{"compound": "orthorhombic TiCu2", "space_group": "Cmcm", "method": "PBEsol", "density of electronic states g(E) within roughly 0.4 eV on either side of the Fermi level [states/eV per atom]": 0.590}
{"compound": "hexagonal LaCu3Al2", "space_group": "P6/mmm", "method": "PBEsol", "formation energy per atom [eV/atom]": -0.31}
{"compound": "rhombohedral InGa2B2As5", "space_group": "R3m", "method": "SCAN+rVV10", "cell volume per atom [A^3/atom]": 19.9}
{"compound": "orthorhombic Cd3STe2", "space_group": "Imm2", "system": "(001) in-plane biaxial strain of -2%", "method": "TASK", "calculated energy band gap [eV]": 1.76}
{"compound": "Ti4GePN2", "space_group": "P-6m2", "method": "PET-OMat-S (machine-learned potential)", "formation energy per atom [eV/atom]": -1.33}
{"compound": "trigonal Pt2CuAl2", "space_group": "P3m1", "system": "at the lattice parameters of Ni2CuAl2", "method": "r2SCAN", "ρλ figure of merit for c-axis transport [10⁻¹⁶ Ω m²]": 15.12}
{"compound": "monoclinic Y2C3N6", "space_group": "C2/m", "system": "(001) in-plane biaxial strain of -1.2%", "method": "PBEsol", "strain energy [meV per atom]": 1.933, "direction-averaged in-plane stress σ_ip (positive for tension) [GPa]": -2.109}
{"compound": "tetragonal CaRu2Sb2", "space_group": "I4/mmm", "method": "WC", "remark": "without LO-TO splitting", "top zone-centre optical mode [1/cm]": 254}